First-principles data

Ti2PdAgGa4 (space group Amm2) was studied in r²SCAN, where its cell volume per atom equals 16 Å³/atom.

TiSTe (space group P2/m) was studied in rVV10, where its cell volume per atom equals 24 Å³/atom.